Simulation summary

| compound | space group | case | method | E_vac − E_F [eV] |
|---|---|---|---|---|
| Li3Ti3W5Os5Ir3Si8 | Amm2 | (010) surface | DFT (r2SCAN) | 3.5 |
| BaLuYSn2Se | Pmmn | (001) surface | DFT (LDA) | 1.8 |
| ZrZnGa2(1 1 1) surface | P4/mmm, no. 123 | - | DFT (r2SCAN) | 4.5 |
| LiTa3Os4 | R-3m | (01-18) surface | DFT (r2SCAN) | 4.8 |
| Ru5ZnAl7(0 1 0) surface | Cmmm, no. 65 | - | DFT (r2SCAN) | 3.0 |
| Hf6MnOs5(0 1 1) surface | Immm, no. 71 | non-spin-polarized | DFT (r2SCAN) | 3.7 |
| YI2(10-13) surface | P-3m1, no. 164 | - | r2SCAN+rVV10 | 3.7 |
| Zr2Cu2As3 | P63/mmc | (0001) surface | DFT (r2SCAN) | 4.5 |
| D022 TaPd3(0 0 1) surface | I4/mmm, no. 139 | - | DFT (r2SCAN) | 4.2 |
| Y2Cu2O2(OH)SeS(0001) surface | P-3m1, no. 164 | - | r2SCAN+D4 | 5.7 |
| Pt2AlGe(1 0 -1) surface | P2_1/c, no. 14 | - | DFT (PBEsol) | 4.4 |
| YPb2Ge(0 1 0) surface | Cmcm, no. 63 | - | DFT (r2SCAN) | 4.0 |
| Ir2SnTe(0 0 1) surface | Pmmn, no. 59 | - | DFT (r2SCAN) | 4.9 |
| Sc4V6C9(5 1 0) surface | C2/m, no. 12 | - | DFT (r2SCAN) | 3.9 |
| NbO2 (niobium dioxide) | I4_1/amd, no. 141 | (1 0 3)-oriented surface | DFT (r2SCAN) | 2.8 |
| Ta6BCN(2-1-12) surface | P312, no. 149 | - | DFT (r2SCAN) | 3.8 |
| V5B6(1 1 4) surface | I4_1/amd, no. 141 | - | DFT (r2SCAN) | 4.6 |
| ScHf2Ti6N9 | R-3 | (11-26) surface | DFT (r2SCAN) | 2.4 |
| Zr3Pt2N2(0001) surface | R-3m, no. 166 | - | DFT (r2SCAN) | 4.0 |
| Rb2Ir2PtGe3(0 1 0) surface | Cmcm, no. 63 | - | DFT (r2SCAN) | 1.5 |
| TiVO4(1 0 0) surface | Pmma, no. 51 | - | r2SCAN+rVV10 | 5.0 |
| WNiPt(0 0 1) surface | Pnma, no. 62 | non-spin-polarized | DFT (r2SCAN) | 5.3 |
| WPt3(0 0 1) surface | C2/m, no. 12 | - | DFT (r2SCAN) | 5.4 |
| Bi5Te4Se2Cl2(0001) surface | R-3m, no. 166 | - | r2SCAN+rVV10 | 5.1 |